Calculated properties

Formula & Symmetry & System & Method & Remark & Result \\
\hline
AuY & Cmcm & geometry optimized at the r²SCAN level, axis convention a < c < b & r2SCAN+SOC & - & (ρ₀λ)_a, constant mean free path 14.4 ×10⁻¹⁶ Ω m²; ρλ along the b axis at constant λ 21.5 ×10⁻¹⁶ Ω m²; ρλ along the c axis at constant λ 19.6 ×10⁻¹⁶ Ω m²; product of bulk resistivity and electron mean free path ρ_0λ (constant λ, conductivity averaged over directions) 18.0 ×10⁻¹⁶ Ω m² \\
YPtAs & P63/mmc & r2SCAN structure & r2SCAN & - & (ρ₀λ)_a, constant mean free path 41.9 ×10⁻¹⁶ Ω m²; ρλ along the c axis at constant λ 20.4 ×10⁻¹⁶ Ω m²; product of bulk resistivity and electron mean free path ρ_0λ (constant λ, conductivity averaged over directions) 31.0 ×10⁻¹⁶ Ω m² \\
D022 Ni3V & I4/mmm & - & RPBE & not checked against measurements & (ρ₀λ)_a, constant mean free path 12.4 ×10⁻¹⁶ Ω m²; ρλ along the c axis at constant λ 12.1 ×10⁻¹⁶ Ω m²; directionally averaged resistivity–mean free path product, constant-λ approximation 12.3 ×10⁻¹⁶ Ω m² \\
Pb2Rh & I4/mcm & after r2SCAN structural relaxation & r2SCAN+SOC & - & (ρ₀λ)_a, constant mean free path 18.2 ×10⁻¹⁶ Ω m²; ρλ along the c axis at constant λ 21.8 ×10⁻¹⁶ Ω m²; product of bulk resistivity and electron mean free path ρ_0λ (constant λ, conductivity averaged over directions) 19.3 ×10⁻¹⁶ Ω m² \\
GaY3C & Pm-3m & after r2SCAN structural relaxation & r2SCAN & its Fermi surface is small, so slight doping could change this greatly & product of bulk resistivity and electron mean free path, ρ₀λ, for constant mean free path 297 ×10⁻¹⁶ Ω m² \\
BaTl2 & P63/mmc & r2SCAN structure & r2SCAN+SOC & - & (ρ₀λ)_a, constant mean free path 134 ×10⁻¹⁶ Ω m²; ρλ along the c axis at constant λ 188 ×10⁻¹⁶ Ω m²; product of bulk resistivity and electron mean free path ρ_0λ (constant λ, conductivity averaged over directions) 148 ×10⁻¹⁶ Ω m² \\
GaLi2 & Cmcm & r2SCAN-relaxed structure, c < a < b & HSE06 & - & (ρ₀λ)_a, constant mean free path 17.0 ×10⁻¹⁶ Ω m²; ρλ along the b axis at constant λ 21.4 ×10⁻¹⁶ Ω m²; ρλ along the c axis at constant λ 11.9 ×10⁻¹⁶ Ω m²; product of bulk resistivity and electron mean free path ρ_0λ (constant λ, conductivity averaged over directions) 15.8 ×10⁻¹⁶ Ω m² \\
Ga2Ta3 & P4/mbm & after r2SCAN structural relaxation & r2SCAN+SOC & - & (ρ₀λ)_a, constant mean free path 30.4 ×10⁻¹⁶ Ω m²; ρλ along the c axis at constant λ 11.6 ×10⁻¹⁶ Ω m²; product of bulk resistivity and electron mean free path ρ_0λ (constant λ, conductivity averaged over directions) 19.7 ×10⁻¹⁶ Ω m² \\
Sn5Rh3Y2 & Cmc21 & geometry optimized at the r²SCAN level, axis convention a < c < b & HSE06 & - & (ρ₀λ)_a, constant mean free path 10.6 ×10⁻¹⁶ Ω m²; ρλ along the b axis at constant λ 101 ×10⁻¹⁶ Ω m²; ρλ along the c axis at constant λ 36.7 ×10⁻¹⁶ Ω m²; product of bulk resistivity and electron mean free path ρ_0λ (constant λ, conductivity averaged over directions) 22.8 ×10⁻¹⁶ Ω m² \\
LiSnS2 & R-3m & r2SCAN structure & LAK & the lattice has imaginary phonons at 295 K in one or more functionals & (ρ₀λ)_a, constant mean free path 19.6 ×10⁻¹⁶ Ω m²; ρλ along the c axis at constant λ 24.5 ×10⁻¹⁶ Ω m²; product of bulk resistivity and electron mean free path ρ_0λ (constant λ, conductivity averaged over directions) 21.0 ×10⁻¹⁶ Ω m² \\
IrMg3 & P63/mmc & after r2SCAN structural relaxation & r2SCAN+SOC & - & (ρ₀λ)_a, constant mean free path 16.9 ×10⁻¹⁶ Ω m²; ρλ along the c axis at constant λ 15.9 ×10⁻¹⁶ Ω m²; product of bulk resistivity and electron mean free path ρ_0λ (constant λ, conductivity averaged over directions) 16.6 ×10⁻¹⁶ Ω m² \\
Sr2Au6Zn3 & R-3c & r2SCAN structure & HSE06 & - & (ρ₀λ)_a, constant mean free path 17.9 ×10⁻¹⁶ Ω m²; ρλ along the c axis at constant λ 16.3 ×10⁻¹⁶ Ω m²; product of bulk resistivity and electron mean free path ρ_0λ (constant λ, conductivity averaged over directions) 17.3 ×10⁻¹⁶ Ω m² \\
Sc2RuIn & P4/mmm & - & TASK & not checked against measurements & (ρ₀λ)_a, constant mean free path 24.4 ×10⁻¹⁶ Ω m²; ρλ along the c axis at constant λ 12.3 ×10⁻¹⁶ Ω m²; directionally averaged resistivity–mean free path product, constant-λ approximation 18.4 ×10⁻¹⁶ Ω m² \\
HgZr3 & Pm-3n & after r2SCAN structural relaxation & PBEsol & - & product of bulk resistivity and electron mean free path, ρ₀λ, for constant mean free path 15.9 ×10⁻¹⁶ Ω m² \\
Au2CaGe2 & I4/mmm & after r2SCAN structural relaxation & r2SCAN+SOC & - & (ρ₀λ)_a, constant mean free path 17.3 ×10⁻¹⁶ Ω m²; ρλ along the c axis at constant λ 11.3 ×10⁻¹⁶ Ω m²; product of bulk resistivity and electron mean free path ρ_0λ (constant λ, conductivity averaged over directions) 14.7 ×10⁻¹⁶ Ω m² \\
Hg2Rh & P4/mmm & after r2SCAN structural relaxation & r2SCAN & - & (ρ₀λ)_a, constant mean free path 14.4 ×10⁻¹⁶ Ω m²; ρλ along the c axis at constant λ 18.7 ×10⁻¹⁶ Ω m²; product of bulk resistivity and electron mean free path ρ_0λ (constant λ, conductivity averaged over directions) 15.6 ×10⁻¹⁶ Ω m² \\